Hf2S3Te [Pm] | HSE06+D3(BJ) | formation energy -1.6 eV/atom